DFT results

Compound; Space group; Case; Method; Result
alpha-Ga2O3; -; [0001] axis strained uniaxially by -2%; GFN1-xTB (tight binding); "elastic strain energy 2.438 meV per atom; longitudinal stress in uniaxial tension (+) or compression (−) -3.737 GPa"
monoclinic YScN2 (yttrium scandium nitride); C2/m, monoclinic; [100] axis strained uniaxially by +1.6%; SevenNet-0 (machine-learned potential); "elastic strain energy 2.761 meV per atom; longitudinal stress in uniaxial tension (+) or compression (−) 4.228 GPa"
HfZrTi2Si4; Pm; +3.6% biaxial strain in the (001) plane, other dimensions held; SevenNet-0 (machine-learned potential); "elastic strain energy 40.95 meV per atom; average of the two in-plane principal stresses (tension taken as positive) 10.30 GPa"
MoW3Se6Te2; -; sheet, +2% uniaxial strain in its plane, at right angles to a shortest lattice vector; Stillinger-Weber (force field); "elastic strain energy 4.385 meV per atom; 2D uniaxial stress σ (positive in tension) 2.140 N/m"
monoclinic ordered Ta0.5Nb0.5C; Cm, monoclinic; [100] axis strained uniaxially by -4.5%; PET-MAD-S 1.6 (machine-learned potential); "elastic strain energy 18.45 meV per atom; longitudinal stress in uniaxial tension (+) or compression (−) -12.54 GPa"
Ge5Si3; Cm; +3% biaxial strain in the (001) plane, other dimensions held; GFN1-xTB (tight binding); "elastic strain energy 20.29 meV per atom; average of the two in-plane principal stresses (tension taken as positive) 4.194 GPa"
tetragonal intermetallic Zr2Ni; I4/mcm, tetragonal; +2.4% equibiaxial strain in (001), other strain components zero; PET-OMat-S (machine-learned potential); "elastic strain energy 17.00 meV per atom; average of the two in-plane principal stresses (tension taken as positive) 5.926 GPa"
Hf3SnSe2S6; -; ultrathin sheet, ε_biax = +1.5% in plane; DFT-PBE; "elastic strain energy 4.566 meV per atom; mean normal membrane stress (tension positive) 1.183 N/m"